DFT results

GGA-PBEsol gives Sn-site Cu (Cu_{Sn}) in α-PbO2-type SnO2 (substituted fraction x = 1/16) a substitutional energy of 6.05 eV.
HSE06 hybrid DFT gives Sr-site Na (Na_{Sr}) (next to 6 Au and 12 Pd) in Sr2Pd5Au5 (No. 47) (substituted fraction x = 1/4) (remark: doubtful: it includes the strain energy of another functional's geometry) a substitutional energy of 2.35 eV.
PET-OMat-S (machine-learned potential) predicts that Sb-site P (P_{Sb}) in SbTe5 (No. 10) (substituted fraction x = 1/4) has a substitutional energy of 0.89 eV.
mBEEF predicts that Hf substituting for Co in L12 TaCo3 (Pm-3m) (1 in 24) (remark: doubtful: it includes the strain energy of another functional's geometry) has a substitutional energy of 1.26 eV.
r2SCAN meta-GGA predicts that P-site As (As_{P}) (site 3 of 3) in Ga4Al3P7 (No. 146) (substituted fraction x = 1/21) has a substitutional energy of 0.17 eV.
SevenNet-0 (machine-learned potential) predicts that Si-site Ga (Ga_{Si}) (site 1 of 2) in ordered Sn0.25Si0.25Ge0.5 (No. 115) (substituted fraction x = 1/8) has a substitutional energy of -0.13 eV.
PET-MAD-S 1.6 (machine-learned potential) predicts that Se-site S (S_{Se}) in Pd5ZnSe (No. 123) (substituted fraction x = 1/4) has a substitutional energy of -0.04 eV.
r2SCAN meta-GGA gives vanadium-site Nb (Nb_{V}) (site 1 of 2) in V3Cr5 (No. 65) (substituted fraction x = 1/12) a substitutional energy of 0.70 eV.
r2SCAN+rVV10 predicts that Hf-site Ir (Ir_{Hf}) in c-Hf3N4 (substituted fraction x = 1/12) has a substitutional energy of 7.54 eV.
r2SCAN+D3(BJ) gives N-site Se (Se_{N}) (site 2 of 2) in orthorhombic BeSiN2 (No. 33) (substituted fraction x = 1/32) (remark: doubtful: it includes the strain energy of another functional's geometry) a substitutional energy of 7.41 eV.
r2SCAN meta-GGA gives As substituting for S in Rb2TaSCl5 (I4mm) (1 in 4) a substitutional energy of 3.30 eV.
GGA-PBEsol predicts that N substituting for Se in a sheet of SbSeCl (1 in 10) has a substitutional energy of 2.12 eV.
r2SCAN meta-GGA gives Ag-site Cd (Cd_{Ag}) in AgS2 (No. 69) (substituted fraction x = 1/10) (remark: doubtful: it includes the strain energy of another functional's geometry) a substitutional energy of -0.26 eV.
r2SCAN meta-GGA gives O substituting for S (site 1 of 2) in Zr4S2Se5Te (P3m1) (1 in 6) (remark: doubtful: it includes the strain energy of another functional's geometry) a substitutional energy of -2.07 eV.
r2SCAN meta-GGA gives Fe-site Co (Co_{Fe}) in FePt6Cu (No. 123) (substituted fraction x = 1/4) a substitutional energy of 0.67 eV.
r2SCAN meta-GGA gives Sr-site Zr (Zr_{Sr}) in SrCuAl2 (No. 166) (substituted fraction x = 1/8) a substitutional energy of 0.72 eV.
HSE06 hybrid DFT predicts that S-site Sb (Sb_{S}) (site 4 of 5) in Sn3PtS7Se (No. 8) (substituted fraction x = 1/14) (remark: doubtful: it includes the strain energy of another functional's geometry) has a substitutional energy of 1.68 eV.
SG4 gives S-site P (P_{S}) (site 3 of 4) in HfZr2TaS8 (No. 12) (substituted fraction x = 1/16) (remark: doubtful: it includes the strain energy of another functional's geometry) a substitutional energy of 2.31 eV.
PET-OMat-S (machine-learned potential) predicts that In-site Sn (Sn_{In}) in Mg2Pd9In (No. 123) (substituted fraction x = 1/4) has a substitutional energy of -0.27 eV.
HSE06 hybrid DFT predicts that Nb-site Sr (Sr_{Nb}) in InNbO4 (No. 13) (substituted fraction x = 1/4) (remark: doubtful: it includes the strain energy of another functional's geometry) has a substitutional energy of 8.99 eV.
r2SCAN meta-GGA predicts that Co substituting for Fe (site 3 of 3) in W2Fe3Al2 (R3m) (1 in 12) (remark: doubtful) has a substitutional energy of -0.21 eV.
TM gives Se-site Bi (Bi_{Se}) (site 1 of 2) in Cu3PSSe3 (No. 8) (substituted fraction x = 1/12) (remark: doubtful: it includes the strain energy of another functional's geometry) a substitutional energy of 1.36 eV.
PET-OMat-S (machine-learned potential) predicts that In-site Sn (Sn_{In}) (4-fold site) in tetragonal InTe (substituted fraction x = 1/16) has a substitutional energy of 0.57 eV.
MACE-MPA-0 (machine-learned potential) predicts that S-site As (As_{S}) (site 1 of 2) in CdS (No. 59) (substituted fraction x = 1/12) has a substitutional energy of 1.30 eV.